Calculated properties

SnGeSb4Te8 (Cm) by PBE+D3 → V/N 32.3 Å3/atom
layered hexagonal AlN by LDA (remark: doubtful: it includes the strain energy of another functional's geometry) → formation energy per atom -1.68 eV/atom [experiment: AlN (P63mc): formation enthalpy -318 kJ/mol (298.15 K)]
Ta2NbCN2 (P1) by PBE → a 2.936 Å, unit-cell edge length b 5.221 Å, unit-cell edge length c 5.298 Å
GdRuPdSi2 (I-4m2) by SevenNet-l3i5 (machine-learned potential) → B0 145 GPa
Mn2ZrSnO6 (R3) by PBEsol (remark: not the ground state) → electron effective mass m* 0.38 m_e
AlAg3 (Pm-3m) by PBEsol → formation energy per atom -0.08 eV/atom
Li2TaNbO6 (R3) by WC (remark: doubtful: it includes the strain energy of another functional's geometry) → formation energy per atom -2.76 eV/atom
Hf5C2N3 (C2/m), point defect Se_N (site 2 of 2), substitution level 1/9 by rSCAN (remark: doubtful: it includes the strain energy of another functional's geometry) → substitutional energy 4.07 eV
Ag2CuAl3 (P3m1), neutral point defect Cu_Al (next to 3 Ag and 9 Al), pure-element reservoirs, 24-atom supercell by PBE → formation enthalpy 0.09 eV
Al2TeSe (R3m), two-dimensional (2D) nanosheet, thickness of 2 layers by r2SCAN+rVV10 (remark: doubtful) → ionization energy 5.36 eV
Sb2Te3 (Pnma), two-dimensional (2D) nanosheet, 1L by PBE+D3(BJ) → cleavage energy 0.46 J m⁻²
(010) TiNiGe2 surface (Pmn2_1), 11.8-Å-thick slab by PET-OMat-S (machine-learned potential) → surface energy per unit area 1.08 J m⁻²